Simulation summary

crystal  symmetry  system  experiment  theory  κ_C/(κ_P + κ_C) at 300 K (phonon BTE, ML potential) [%]  fraction of the scattering of heat-carrying phonons arising from four-phonon (4ph) processes at 300 K in a Boltzmann transport calculation with a machine learning interatomic potential (MLIP) [%]  phonon mean-free-path at a normalised accumulated thermal conductivity of 0.5 at 300 K (Peierls–Boltzmann equation, ML interatomic potential) [nm]  κ_lat (a axis, 300 K, MLIP-BTE) [W/(m·K)]  lattice thermal conductivity along the b axis at 300 K from the Boltzmann transport equation with a machine-learning potential [W/(m·K)]  lattice thermal conductivity κ_L in the c direction at 300 K from the phonon BTE with a machine learning interatomic potential [W/(m·K)]
tetragonal AlAsO4  I41md, tetragonal  temperature: 300  -  Boltzmann equation in PET-MAD, on a structure that the potential relaxed and DFT didn't  2.11  2.2  67.6  24.49  24.49  31.33
tetragonal GeS2  P42/nmc, tetragonal  temperature: 300  -  Boltzmann equation in PET-MAD, on a structure that the potential relaxed and DFT didn't  1.00  7.0  54.2  35.83  35.83  0.47
orthorhombic Zn3As2  Cmcm, orthorhombic  temperature: 300  Zn3As2 (phase not stated): thermal conductivity 2.2 W/(m K) (300 K)  Boltzmann equation in PET-MAD, on a structure that the potential relaxed and DFT didn't  17.06  20.7  10.6  1.92  1.22  0.97
orthorhombic PdCu2O3  Cccm, orthorhombic  temperature: 300  -  Boltzmann equation in PET-MAD, on a structure that the potential relaxed and DFT didn't  2.05  9.3  85.0  32.43  23.19  28.99
trigonal Sn2In11Mg2Y3N18  P3, trigonal  temperature: 300, grain: 50  -  Boltzmann equation in PET-MAD, on a structure that the potential relaxed and DFT didn't  2.00  4.0  153.7  17.03  17.03  16.09
monoclinic CuBiO2  C2/c, monoclinic  temperature: 300  -  Boltzmann equation in PET-MAD, on a structure that the potential relaxed and DFT didn't  5.00  14.0  14.6  3.94  0.84  3.12
Mg5Zn3Se16  R-3  temperature: 300  -  Boltzmann equation in PET-MAD, on a structure that the potential relaxed and DFT didn't  17.25  9.7  24.7  1.68  1.68  1.91
orthorhombic SnIrP  Pmn21, orthorhombic  temperature: 300  -  Boltzmann equation in PET-MAD, on a structure that the potential relaxed and DFT didn't  0.25  4.8  82.4  14.35  15.82  18.34
orthorhombic PtCuO2  Pmna, orthorhombic  temperature: 300, grain: 50  -  Boltzmann equation in PET-OMat, on a structure that the potential relaxed and DFT didn't  0.61  13.3  98.7  33.83  18.17  28.00
TlCu2TaTe4  C2  temperature: 300  -  Boltzmann equation in PET-MAD, on a structure that the potential relaxed and DFT didn't  39.55  20.1  2.0  0.12  0.31  0.18
LuCuTeSe  P3m1  temperature: 300  -  Boltzmann equation in PET-MAD, on a structure that the potential relaxed and DFT didn't  1.90  9.2  62.6  4.20  4.20  2.80
orthorhombic PdCuO2  Pmmm, orthorhombic  temperature: 300  -  Boltzmann equation in PET-MAD, on a structure that the potential relaxed and DFT didn't  0.00  7.0  73.3  32.06  58.96  34.97
trigonal ScCuS2  P3m1, trigonal  temperature: 300  -  Boltzmann equation in PET-MAD, on a structure that the potential relaxed and DFT didn't  3.22  10.8  45.9  4.77  4.77  3.75
rhombohedral Hf2InRbN4  R-3m, rhombohedral  temperature: 300  -  Boltzmann equation in PET-MAD, on a structure that the potential relaxed and DFT didn't  2.46  9.1  22.1  12.74  12.74  4.24
cubic Sc2MgO4  Fd-3m, cubic  temperature: 300  -  Boltzmann equation in PET-MAD, on a structure that the potential relaxed and DFT didn't  3.24  3.0  101.9  23.09  23.09  23.09
rhombohedral Ga11Cd3Ag3Te20  R3, rhombohedral  temperature: 300  -  Boltzmann equation in PET-MAD, on a structure that the potential relaxed and DFT didn't  32.02  22.4  51.8  0.35  0.35  0.40